First-principles data

the second intermediate in the aqueous cleavage of the Ga-P bond of Ga(OH)2(H2O)-PH2 (a cluster model of GaP) by H3PO4 (6 further explicit waters, etchant at 1 mol/L, a path on which the metal first binds the new group; at this point: with the bond whole and a new group other than water on the metal) was studied in ωB97M-V/SMD//B3LYP-D4, where its Ga-P Wiberg bond order (bond to the leaving group) equals 0.50, its IAO atomic charge at the Ga centre equals 1.16 e and its net atomic charge of the leaving P from IAO population analysis equals 0.26 e.